With GGA-PBEsol, we obtain for V_In^{0} in ScCu2InO4 (P-3m1) (32-atom supercell) a net spin moment of the cell of 3 μB and a largest spin moment on one atom of 0.220 μB.
With MACE-MPA-0 (machine-learned potential), we obtain for a (010)-oriented surface of HfZr2N3 (C2/m) (thickness t = 14.4 Å) a surface energy of 2.51 J/m2.
Calculations on ordered InSe0.5S0.5 (R3m) with PBE+D3(BJ) yield a volume of 27.7 Å³/atom.
Calculations on V_Al^{0} in CsCl-type ruthenium aluminide (Al-rich case, periodic cell with 32 atoms) with PET-OMAD-S (machine-learned potential) yield a formation energy of 4.54 eV.